Calculated properties

HSE06 (partly with r2SCAN force constants) + T-matrix and Boltzmann transport predicts that an interstitial Au atom in zinc-blende SiC (charge +1, no free-carrier scattering) (remark: the same calculation in r2SCAN missed its lab check on dopants that give free carriers; the defect's scattering is probably a little low; rough, as it's largely extrapolated to long waves; from a small supercell, whose images affect the defect strongly) has a phonon heat conductivity for 1 × 10²¹ defects per cubic centimeter at 300 K of 32.2 W m-1 K-1.